Simulation summary

With PBEsol+D3(BJ), we obtain for the (110) surface of zinc-blende ZnSe (space group #216) (10.1 Å film) (remark: doubtful: it includes the strain energy of another functional's geometry) a surface energy σ of 0.7 J/m2. When it is measured, the surface energy is 0.6 J/m² ((110) face, fracture energy, fracture experiments). Calculations on the (100) surface of IrPtGe2 (space group #31) (3.7 Å film) with SevenNet-0 (machine-learned potential) yield a surface energy σ of 0.9 J/m2. With EAM (force field), we obtain for the (110) surface of B2 AlPt (space group Pm-3m) (13.0 Å film) a surface energy σ of 1.1 J/m2. Calculations on the (11-20) surface of HgZnSSe (space group #160) (16.3 Å film) with r2SCAN meta-GGA (remark: doubtful: it includes the strain energy of another functional's geometry) yield a surface energy σ of 0.3 J/m2. Calculations on the (010) surface of V2HfTa2C5 (space group #44) (6.6 Å film) with DFT (PBE) yield a surface energy σ of 1.4 J/m2. With DFT-LDA, we obtain for the (0001) surface of α-Ti (space group #194) (11.3 Å film) a surface energy σ of 2.2 J/m2. As measured, Ti (P63/mmc) has a mean surface energy of 1.7 J/m². Calculations on the (110) surface of rock-salt LaSb (space group #225) (6.8 Å film) with MACE-MPA-0 (machine-learned potential) yield a surface energy σ of 0.9 J/m2. Calculations on the (11-20) surface of GaAlAs2 (space group P3m1) (4.0 Å film) with WC (remark: doubtful: it includes the strain energy of another functional's geometry) yield a surface energy σ of 0.6 J/m2.